compound; case; method; zero-point correction to the reaction energy (from the separated reactants to the separated products) [eV]
dimer-reconstructed Si(100)-(2×1) surface with each dimer atom capped by one H; etch step (*Si)2(*SiH)SiH + F(g) → (*Si)2(*SiH)Si• + HF(g) (F• taking H), lateral cell area of 1.18 nm²; r2SCAN+rVV10; 0.04